DFT results

At the ωB97X-D3(BJ) level, gaseous MnF2⁺ (quintet, cation of: manganese difluoride) shows a Mn-F distance (center to ligand) of 1.669 Å and a F-Mn-F angle of 109 degrees.

According to LAK ΔSCF on r2SCAN geometries, an O atom (bonded to 1 Al at 1.77 Å and 2 Hf at 2.12 to 2.16 Å; bonded to the added Al; 2.1 Å into the amorphous HfO2 from the electrode's outer plane) at Al on Ti's site (0.9 Å outside the electrode's outer plane) in a stack of TiN(001)–amorphous HfO2–TiN(001) junction with O added at an areal density of 5.2 nm⁻² (remark: atoms' shifts narrowly missed their lab check; one small model of the interface; the stack has a lower, rebuilt form; includes a wider rearrangement of the stack; atoms move off their sites; the oxide's binding energies are probably too high) has a core-level O 1s binding energy (from the Fermi level, calibrated to one measured line) of 530.09 eV.

At the r²SCAN level, an In atom (bonded to 5 O; 2.97 Å from the defect) at an O vacancy holding one H (charge +1; as H on metal; the missing O was bonded to 1 In and 3 Zn; nearest metals Zn at 2.0 Å, Zn at 2.1 Å, Zn at 2.4 Å, In at 2.5 Å and In at 3.0 Å) in amorphous In-Ga-Zn-O (In:Ga:Zn = 3:1:1) (remark: not checked against measurements; a learned potential made the glass; without the cell's charged background, about 0.2 eV higher per unit of positive charge; with the core hole its sign may differ) shows an initial-state In 1s binding-energy shift (relative to its element's mean in the defect-free film) of 0.06 eV and an initial-state In 1s binding-energy shift (relative to the same atom without the defect) of 0.24 eV.

At the one-shot HSE06 on r2SCAN+rVV10 orbitals and geometries level, a free-standing (100)-cut membrane of rutile-structured TiO2 (P42/mnm) comprising 6 cationic layers (2 by 2 cell, each surface having taken up 1 NH3 for every 54 Å²) (remark: not checked against measurements; sensitive to the arrangement of H; the k-mesh can miss a band edge) shows an ionisation energy (mean of both faces) of 7.37 eV.

According to r²SCAN, a Si dangling bond (backed by two Si and one O) near the interface of SiO2 on Si(001) (model 3) (0.7 Å into the Si from interface 2, total charge +1, reaction: Si-H → bare Si + H in a nearby bond) (remark: one path at one site in one model; only H's modes are counted; the same calculation in HSE06 missed its lab check) has a zero-point correction to the forward barrier (with hydrogen) of -0.075 eV, a zero-point correction to the forward barrier (with deuterium) of -0.053 eV, a zero-point correction to the reverse barrier (with hydrogen) of -0.045 eV, a zero-point correction to the reverse barrier (with deuterium) of -0.032 eV, a zero-point correction to the reaction energy (with hydrogen) of -0.030 eV and a zero-point correction to the reaction energy (with deuterium) of -0.021 eV.

At the r2SCAN + Boltzmann transport level, CsCl-type RhAl(110) under a thin melt-quenched SiO2 layer (layer of 39 atoms per nm², mean of 2 samples, 100 Å² surface cell) (remark: this method missed its lab check on pure metals; a learned potential made the layer; a wider cell would probably scatter more) shows a diffuseness 1 - p of electron scattering (share of drift momentum lost, 0 if specular) of 0.272, an added resistivity times thickness per surface of a thick film (averaged over current directions) of 7.70 μΩ cm nm, an added resistivity times thickness per surface of a thick film (current along [001]) of 8.16 μΩ cm nm and an added resistivity times thickness per surface of a thick film (current along [1-10]) of 7.29 μΩ cm nm.

At the HSE06 on r2SCAN geometries level, an O atom (bonded to 1 In and 2 Ga at 1.81 to 2.27 Å) in amorphous InGaZnO4 cooled from the melt at 270 K/ps (undefected host, quenched structure no. 3) (remark: such values missed their lab check; a learned potential made the glass) shows a quadrupole coupling C_Q of ¹⁷O of 4.86 MHz.

At the r2SCAN+rVV10 level, wurtzite AlN with Sc on 16.7% of the cation sites (stress-free, one quasi-random Al40Sc8N48 cell) shows a static permittivity perpendicular to c (at fixed strain) of 8.61 and a static permittivity along c (at fixed strain) of 10.92.

According to r²SCAN, the As_N–F_N complex in gallium(III) nitride (charge +2, atom: As with 4 Ga at 2.23 to 2.28 Å, part of the defect) has a Bader charge of As (ground state) of -0.91 e.

At the harmonic transition-state theory on rev-vdW-DF2 level, the surface reaction CF2O_ads → CFO_ads + F_ads on single-crystal Rh(111) (remark: this method missed its lab check on barriers; no saddle was found on the path) shows a log10 of the forward rate constant in s⁻¹ (200 °C) of 12.4, a log10 of the forward rate constant in s⁻¹ (300 °C) of 12.6, a log10 of the forward rate constant in s⁻¹ (400 °C) of 12.9, a log10 of the backward rate constant in s⁻¹ (300 °C, per site at unit coverages) of 7.1 and a log10 of the reaction probability per collision from the gas (300 °C) of -0.2.

According to HSE06 on r2SCAN geometries, a Ga atom (bonded to 4 O; 3.96 Å from the defect) at an O vacancy holding two H (charge 0; as two H on metals; the missing O was bonded to 2 Ga and 1 Zn; nearest metals Ga at 1.7 Å, Zn at 2.0 Å, Ga at 2.0 Å, Ga at 3.1 Å and In at 3.4 Å) in amorphous In-Ga-Zn-O (In:Ga:Zn = 1:3:2) (remark: such values missed their lab check; a learned potential made the glass) has a quadrupole coupling C_Q of ⁷¹Ga of 18.7 MHz.

At the r2SCAN+rVV10//rev-vdW-DF2 level, SiCl* → Cl* + Si* on the Si-terminated (110) surface of Mo3Si (remark: the same calculation in rev-vdW-DF2 missed its lab check) shows an activation barrier from the adsorbed reactant of 0.36 eV.